Crystal & Space group & Case & Functional & Proportion of heat-carrying phonon scattering due to four-phonon interactions in an r2SCAN BTE calculation at 300 K [%] & Mean free path above which phonons carry half of the heat at 300 K (Boltzmann transport, r²SCAN) [nm] \\
\hline
K$_{2}$UO$_{4}$ & Pbam & temperature: 300 & r2SCAN & 10 & 17.2 \\
Cs$_{3}$AgSi$_{4}$ & Pmmn & temperature: 300 & r2SCAN & 17 & 6.2 \\
NaLiTa$_{2}$O$_{4}$ & R3m & temperature: 300 & r2SCAN & 13 & 39.2 \\
TiRuTe & F$\bar{4}$3m & temperature: 300 & r2SCAN & 3 & 75.0 \\